Simulation summary

PBEsol0 run on rhombohedral Mg2Pb3S5 (R-3m), uniaxial strain ε = +1% along [1-100] finished: computed band gap = 1.19 eV